Calculated properties

At the r2SCAN+D3(BJ)-ATM level, the (110) surface of CuZnO₂ in Pmma, orthorhombic (7.9 Å film) shows an electron affinity (EA) of 4.64 eV.

At the PBEsol level, Mg replacing In (MgIn) in InFe₃O₆ in R3, rhombohedral (1 in 4) shows a computed HOMO-LUMO gap of 0.000 eV.

At the optB88-vdW level, the (110) surface of HfTiSi4 in F222 (4.2 Å film) shows a near-Fermi-level density of states (DOS, window half-width ≈ 0.2 eV) of 0.429 states/eV per atom.

At the PET-MAD-S 1.6+D3(BJ) (machine-learned potential) level, the (112̄0) surface of YAlN₂ in R3̄m, rhombohedral (6.4 Å film) shows a specific surface energy of 1.94 J m-2.

At the r2SCAN+rVV10 level, a nanosheet of ordered HfSe₀.₇₅S₁.₂₅ in Cm, monoclinic (1 layer) shows an electron affinity (EA) of 5.09 eV.

According to PBEsol, GeSi₄C₄Sn in P3m1, trigonal has a near-Fermi-level density of states (DOS, window half-width ≈ 0.4 eV) of 0.179 states/eV per atom.

According to LDA, diniobium pentoxide (Nb₂O₅) in Cmmm, orthorhombic has a ΔE_f of -3.03 eV/atom. Experiment gives Nb2O5 (phase not stated) a formation enthalpy of -454.7 kcal/mol (298 K).

According to SCAN, γ-molybdenum monocarbide has a near-Fermi-level density of states (DOS, window half-width ≈ 0.4 eV) of 0.204 states/eV per atom.

At the r²SCAN level, AlCu in P6̄m2, hexagonal shows a near-Fermi-level density of states (DOS, window half-width ≈ 0.2 eV) of 0.211 states/eV per atom and a mean carrier speed at the Fermi energy of 8.814 10⁵ m/s.

At the PBEsol level, the (100) surface of TaVN in P4/nmm, tetragonal (6.1 Å film) shows an average distance from each atom to its closest neighbor of 2.035 Å, a z_max − z_min of the slab's atomic positions of 4.580 Å and a shortest nearest-neighbor distance of 1.934 Å.

At the r²SCAN level, iron dichloride (FeCl₂) in R3̄m, rhombohedral shows a near-Fermi-level density of states (DOS, window half-width ≈ 0.2 eV) of 0.712 states/eV per atom, a mean carrier speed at the Fermi energy of 1.638 10⁵ m/s, a spin polarization near E_F of -100 % and a max. atomic spin moment m_s of 3.523 μ_B. In the lab, it shows an ordered moment of 4.4 μB (hexagonal, for Fe, neutron diffraction).

At the r²SCAN level, Cu substituting for Co (site 1 of 2) in Co2Si in Pnma (1 in 16) shows a substitution energy of 0.48 eV.

At the HSE06 level, a neutral S vacancy (VS) (next to 2 Mo and 1 Nb) in a sheet of NbMoReS₆ (27-atom cell) shows an electron affinity (EA) of 4.67 eV.

According to r²SCAN, the (112̄0) surface of LiVO₂ in R3̄m, rhombohedral (5.5 Å film) has a near-Fermi-level density of states (DOS, window half-width ≈ 0.2 eV) of 0.085 states/eV per atom.

According to r²SCAN, AlBN2 in Pmc21 has a unit-cell edge length a of 2.824 Å, a cell length b of 5.004 Å, a c lattice constant of 4.553 Å, a ρ of 3.397 g/cm3, an average distance from each atom to its closest neighbor of 1.658 Å and a shortest nearest-neighbor distance of 1.556 Å.

According to PBE, the (100) surface of NbMo in P2/m (3.7 Å film) has a near-Fermi-level density of states (DOS, window half-width ≈ 0.2 eV) of 1.141 states/eV per atom.